Computed values

formula; case; functional; remark; solute segregation energy, referenced to a substitutional site in bulk Cu (negative values favour segregation) [eV]
Ni at the Σ13 (431)[-111] symmetric tilt grain boundary in fcc Cu; substituting for Cu 2.4 Å from the boundary plane, one solute atom per 0.98 nm²; r2SCAN; this method missed its lab check; 0.06